DFT results

RPBE on r2SCAN geometries run on Ta5N6 (P63/mcm), Hf on Ta's site, the lowest of the inequivalent sites (remark: not checked against measurements) finished: Hf impurity formation energy, referenced to bulk Hf and bulk Ta = -1.74 eV
r2SCAN on HSE06 geometries run on wurtzite GaN, point defect Pt_Ga, charge +1, spin 1, about Cs symmetry, nucleus: Ga with 4 N at 1.93 to 1.99 Å, 3.16 Å from the atom with the most spin, mean of 2 alike (remark: the ground state is unsure) finished: ⁶⁹Ga quadrupole coupling constant = 17.3 MHz, site spin magnetisation (Voronoi-cell integration) = -0.001 electrons
r2SCAN with a full core hole run on a-Ga-Zn-O (cation ratio Ga:Zn = 2:1), O atom (of a hydroxyl; neighbours Ga at 1.94 Å (which has 4 O), Zn at 2.11 Å (4 O), Zn at 2.14 Å (4 O); H at 0.974 Å; 0.97 Å from the defect) at interstitial H (charge +1; as a hydroxyl; nearest metals Ga at 2.4 Å, Zn at 2.5 Å, Zn at 2.6 Å, Ga at 2.8 Å and Ga at 3.1 Å) (remark: such values missed their lab check; a learned potential made the glass) finished: chemical shift of the O K absorption edge onset vs. the same atom with the defect absent = 2.30 eV, O K-edge absorption centroid shift relative to the same atom without the defect = 0.68 eV
r2SCAN+rVV10 run on polar orthorhombic (Pca21) HfO2 with Lu on 6.25% of the cation sites and compensating vacancies on 1.56% of the O sites, (111) film at +2% biaxial strain, one quasi-random Hf30Lu2O63 cell, lowest unconstrained path found for polarization reversal in 32 formula units (remark: not checked against measurements; the path passes a structure below both polar states) finished: ferroelectric switching energy barrier = 29.2 meV per formula unit